Calculated properties

yttrium niobate [I4_1/amd, #141] | r2SCAN+D3(BJ)-ATM | formation energy -3.36 eV per atom
SrPbHf2O6 [Imm2] | MACE-MPA-0 (machine-learned potential) | lowest optical phonon at the zone centre (negative if imaginary) 41.15 cm⁻¹
MgCd7SSe7 [P3m1] | PET-OMAD-S+D3(BJ) (machine-learned potential) | elastic constant C44 10.90 GPa | Poisson's ratio (Hill average) 0.395 | longitudinal speed of sound in a polycrystal 3.656 km/s | transverse speed of sound in a polycrystal 1.521 km/s | elastic Debye temperature 171.6 K
Zr3N2 [R-3m, #166], at 4.5 gigapascals | DFT (r2SCAN) | volume 14.2 Å³ per atom